Calculations on an O atom (bonded to 2 In and 1 Ga at 1.84 to 2.20 Å) in amorphous 2:1:2 indium-gallium-zinc oxide (sample 3, generated by quenching, no defect introduced) with r²SCAN (remark: such values missed their lab check; a learned potential made the glass) yield a C_Q(¹⁷O) of 5.73 MHz and an EFG tensor asymmetry of 0.04.
With HSE06-D3(BJ)//r²SCAN+rVV10, we obtain for the etch step (*Ge)SiCl3 + Cl2(g) → *GeCl + SiCl4(g) (Cl2 breaking the last Si-Ge back bond; once the site has reacted with 2 Cl2; Ge in place of three of the site's Si neighbours) on (2×1)-reconstructed Si(100) carrying one Cl on every dimer atom (1.18 nm² supercell) (remark: not checked against measurements; includes the strain of a crowded layer) an energy of reaction between the separated reactants and the separated products of -3.75 eV.
With LAK on r²SCAN geometries, we obtain for a Zn atom (bonded to 4 O; 2.52 Å from the defect) at interstitial H (charge -1; as H on metal; nearest metals Ga at 1.6 Å, Ga at 2.4 Å, In at 2.4 Å, Zn at 2.5 Å and Zn at 3.2 Å) in amorphous In-Ga-Zn oxide (In:Ga:Zn = 1:1:2) (remark: such values missed their lab check; a learned potential made the glass; usually not the lowest form at this charge) a ⁶⁷Zn NMR quadrupolar coupling parameter C_Q of -17.9 MHz.
Calculations on a Zn atom (bonded to 4 O; 4.00 Å from the defect) at an O vacancy holding two H (charge +2; as one H on metal and a hydroxyl; the missing O was bonded to 1 In and 3 Zn; nearest metals Zn at 1.9 Å, Zn at 2.2 Å, In at 2.3 Å, Zn at 2.8 Å and Zn at 3.1 Å) in In-Zn-O in the amorphous phase (In:Zn at. ratio 1:5) with r²SCAN (remark: not checked against measurements; a learned potential made the glass; without the cell's charged background, about 0.2 eV higher per unit of positive charge; with the core hole its sign may differ) yield a Zn 1s binding energy shift in the initial-state approximation, relative to the Zn mean in the pristine film of -0.04 eV and an initial-state Zn 1s core-level shift (CLS) from the same atom's binding energy in the pristine structure of 0.05 eV.